We ran r2SCAN+D4 on TlAsSe2 (space group P21/c, #14) and found that its heat of formation is -0.3 eV per atom.
We ran BEEF-vdW on magnetite (ferrosoferric oxide) (space group Fd-3m, #227) and found that its longitudinal sound speed is 6.74 km/s, its transverse sound velocity vt is 3.20 km/s and its θ_Debye is 485 K. In experiments on it, the longitudinal speed of sound is 7.4 km/s (magnetite, mean value for mineral), the transverse speed of sound is 3407 m/s (magnetite, inverse spinel, single crystal, isotropic average from single-crystal constants, GHz ultrasonic interferometry) and the Debye temperature is 548 K (298 K, IR absorption).
When coulsonite (FeV2O4) is calculated with B3LYP, the cell parameter a is 8.547 angstrom. Experimentally, it has a = 8.455 Å (spinel).
When GaBr3 (space group P21/c) is calculated with rVV10, the theoretical band gap is 2.5 eV.